## rock-salt magnesia, point defect Zn_Mg, charge 0, atom: Mg with 6 O at 2.10 Å, 3.0 Å from the defect
r2SCAN results
Bader charge of Mg (ground state): 1.67 e
change in the Bader charge of Mg (from the perfect crystal): 0.00 e